iron at the coincidence-lattice interface of molybdenum (110) with the titanium-terminated (111) face of TiN, solute on the most open Mo site, one per 0.98 nm², 14:13 cell match, 0.8° rotation, TiN strain 0.2% and -2.7% by r²SCAN (remark: not checked against measurements; an idealized interface, with no sites tried inside the TiN) → impurity segregation energy with respect to the substitutional position in bulk Mo (negative = attractive) -0.01 eV
carbon (space group Fd-3m, no. 227), Be–vacancy pair, charge -3, spin 1/2, about Cs symmetry, nucleus: C with 3 C at 1.49 to 1.52 Å, 2.68 Å from the atom with the most spin by HSE → ¹³C hyperfine A-tensor eigenvalue closest to zero -8.70 MHz, intermediate-magnitude principal value of the ¹³C hyperfine tensor -9.31 MHz, principal ¹³C hyperfine coupling constant of largest magnitude -10.3 MHz, core-polarization contribution to the ¹³C isotropic hyperfine coupling constant 0.14 MHz
interstitial N atom at the Ru(0001)/CoSi2(111) coincidence interface with Si termination on the CoSi2 side, most favorable interstitial site, one solute per 0.86 nm² of interface, 7:13 coincidence of surface cells, twist angle 5.2°, in-plane strains of 2% and 2% in Ru by r²SCAN (remark: not checked against measurements; an idealized interface, with no sites tried inside the Ru; it has slipped into the other material's first layer) → segregation energy from its most stable form, which pushes one Co off its site into an interstice, in bulk CoSi2 (negative if bound) -0.62 eV
amorphous In-Ga-Zn oxide (In:Ga:Zn = 3:1:1), O atom (neighbours In at 2.11 Å (which has 5 O), In at 2.16 Å (5 O), In at 2.26 Å (5 O), In at 2.52 Å (6 O)), defect-free, quenched sample 8 by HSE06 ΔSCF on r2SCAN geometries (remark: not checked against measurements; a learned potential made the glass) → EB(O 1s) − ⟨EB(O 1s, defect-free film)⟩ 0.01 eV
zero-bias junction of FE Hf0.5Zr0.5O2(001) (Pca2_1) with Ti-terminated TiN(111) on both sides, 8 cation planes thick, ordered alloy, rock-salt TiN strained to fit the film, abrupt single-domain model, polarization counted from cubic fluorite, with Y in place of all the outermost cations and 1/2 O removed for each outermost cation at its top interface, polarized away from the top interface by PBEsol with a finer k-mesh on r2SCAN+rVV10 geometries (remark: the same calculation in HSE06 missed its lab check; the film became distorted at an interface) → electron injection barrier at the electrode from which the polarization points away 1.65 eV, electron barrier Φe at the interface with positive bound polarization charge 0.28 eV, EF − EV at the interface that the polarisation points away from 2.36 eV, hole injection barrier at the electrode to which the polarization points 3.73 eV
amorphous InGaZnO4 with 6.9 OH per nm², surface Ga atom (bonded to 3 O, and to N of the adsorbate; 1.3 Å below the adsorbate-free surface's top heavy atom) beside the adsorbed product of the step O-Sn(NMe2)3* + H2O → O-Sn(NMe2)2(OH)* + HNMe2 (earlier: Sn(NMe2)4 binds at O-H and loses NMe2 as HNMe2), coverage 0.86 per nm² by HSE06 ΔSCF on r2SCAN+rVV10 geometries (remark: its lab check passed, but had no case like this; one small patch, and a learned potential made the glass; the surface is metastable, as it has a lower form; the product may have lower forms) → Ga 2p3/2 binding energy shift relative to the substrate peak 0.31 eV
gaseous MoCl(CO)4, name: tetracarbonylchloromolybdenum by G0W0@ωB97X-D3(BJ)//ωB97X-D3(BJ) (remark: not checked against measurements) → binding energy of occupied level 1 counted down from the HOMO, degenerate levels counted once 8.3 eV, binding energy of occupied level 2 counted down from the HOMO, degenerate levels counted once 8.7 eV, binding energy of occupied level 3 counted down from the HOMO, degenerate levels counted once 9.0 eV, binding energy of occupied level 4 counted down from the HOMO, degenerate levels counted once 11.2 eV, binding energy of occupied level 5 counted down from the HOMO, degenerate levels counted once 11.2 eV, binding energy of occupied level 6 counted down from the HOMO, degenerate levels counted once 11.5 eV
beta-gallia, Ca substituting for Ga, charge 0, spin 1/2, on the Ga site with 6 O at a mean 2.00 Å, about C1 symmetry, nucleus: O with 3 Ga at 1.84 to 1.97 Å, 2.81 Å from the atom with the most spin by HSE → Fermi contact hyperfine coupling a_iso of ¹⁷O -12.1 MHz, anisotropic ¹⁷O hyperfine coupling constant b (A∥ = a + 2b) -10.2 MHz, eQV_zz/h at the ¹⁷O nucleus 4.29 MHz, EFG asymmetry parameter η 0.49, local spin population from Voronoi analysis 0.056 electrons, spin-up minus spin-down s occupation in the atom's PAW sphere 0.002 electrons